DFT results

Au-Cu compound Au3Cu [Pm-3m], (1 1 1) slab, 11.5 Å slab by PBE+D3 (remark: doubtful: the k-mesh, or the interpolation on it, may be too coarse) => DOS near E_F (about ±0.2 eV) 0.411 states/eV per atom